DFT results

Task: estimate the PBEsol on rescaled r2SCAN geometries result for a pair of substitutional silicon (replacing molybdenum) and interstitial oxygen atoms in cubic Mo (Im-3m) (108-site supercell, pair distance 2.76 Å, no shared host neighbors, O coordinated to 5 Mo) (remark: not checked against measurements; the interaction reaches far, so further shells and periodic images may matter).
Answer: binding energy (positive for attraction) 0.206 eV

Q: What does PBEsol on rescaled r2SCAN geometries give for the Co-B pair (Co on Cu's site and interstitial B) in Cu (Fm-3m) (108-site supercell, 4.04 Å apart, sharing 1 host neighbour, B beside 6 Cu) (remark: not checked against measurements; the lone B has another site of nearly the same energy)?
A: The binding energy (positive for attraction) is 0.031 eV.